DFT results

| Crystal | System | Theory | Remark | C_Q (e²qQ/h) of ⁷¹Ga [MHz] |
|---|---|---|---|---|
| amorphous InGaZnO4 (cooled at 3 K/ps) | Ga atom (bonded to 4 O at 1.79 to 1.91 Å), defect-free, quenched sample 7 | LAK on r2SCAN geometries | such values missed their lab check; a learned potential made the glass | -16.4 |